Computed values

compound, system, functional, remark, oxygen-17 quadrupolar coupling C_Q [MHz]
melt-quenched amorphous InGaZnO4 (quench rate 270 K/ps), "O atom (bonded to 2 In and 2 Zn; 3.74 Å from the defect) at interstitial H (charge -1; as a hydroxyl; nearest metals Ga at 2.5 Å, Zn at 2.6 Å, Zn at 2.7 Å, In at 2.7 Å and Zn at 2.8 Å)", LAK on r2SCAN geometries, "such values missed their lab check; a learned potential made the glass; it may ionize in a larger cell; metals trap two of the electrons, and in HSE06 such forms are almost never as stable as charge +1; includes a lasting rearrangement of the glass", 2.68